Calculated properties

r2SCAN, at 300 K with vibrations gives orthorhombic BaTb2O4 (Pnma, #62) a mean atomic volume at T = 300 K (r²SCAN, lattice vibrations included) of 15.95 A^3/atom.
r2SCAN gives trigonal Si3P2 (P3m1, #156) a theoretical band gap of 0.7 eV.
r2SCAN predicts that LaDyOSe2 (P4/nmm) has a calculated density of 6.52 g/cc.
PBE predicts that AcIrB (Cmce) has a calculated density of 11.59 g/cc, an energy relative to the most stable decomposition products of 47 meV atom⁻¹, a cohesive energy E_c of 6.33 eV per atom and a DOS at the Fermi level of 0.39 per eV per atom.
isotropic Eliashberg theory in PBEsol predicts that rock-salt InSe has a superconducting T_c within the isotropic approximation to Eliashberg theory of 8.1 K.
r2SCAN+rVV10 gives hexagonal CaTiN2 (P6_3/mmc, #194) a m_e* of 0.38 m0.
r2SCAN gives tetragonal LiCo2FeO4 (I-42m, #121) a theoretical band gap of 1.0 eV.
r2SCAN, with faces that a learned potential relaxed and DFT didn't predicts that tetragonal CaAl4 (I4/mmm, #139) has a formation energy of a 5 nm nanoparticle from MLIP-relaxed slabs (no DFT relaxation) of -0.071 eV per atom.
PBEsol gives LiPtAl2 (Fm-3m) a calculated density of 7.73 g/cc and a DOS at the Fermi level of 0.24 per eV per atom.
r2SCAN+rVV10 gives trigonal Mn3As2 (P-3m1, #164) an atomic volume of 18 A^3/atom.
r2SCAN gives rhombohedral AcGaO3 (R-3c, #167) a calculated density of 9.30 g/cc and a cohesive energy E_c of 5.94 eV per atom.
HSE06+D3 predicts that hexagonal KPt4Ge (P-6m2, #187) has a theoretical band gap of 0.0 eV.